Calculated properties

Li2MgS4Th (I-42m) | r2SCAN meta-GGA | magnetization M 0.00 μB per atom
CaF3In (R3m) | r2SCAN meta-GGA | magnetization M 0.00 μB per atom